Calculated properties

bare W(110) versus amorphous SiO2 with 4.1 OH per nm², initial uptake of HfCl4 after the inhibitor butyltrihydroxysilane (100 Pa; a layer with a one-molecule gap in each cell wherever it stays), precursor at 10 Pa by transition-state theory on optB88-vdW//r2SCAN+rVV10 (no better than guessing on published processes) (remark: r2SCAN+rVV10 missed its lab check on sticking probabilities; first steps on ideal surfaces, not a film's selectivity; one patch of a glass that a learned potential made; the slab has a lower form; this approach missed its lab check on selectivity; uptake on SiO2 may be too high; uptake on W(110) is rough) -> log10 of the relative uptake rate on W(110) versus SiO₂ at 250 °C -6.9, log10 of the relative uptake rate on W(110) versus SiO₂ at 350 °C -6.7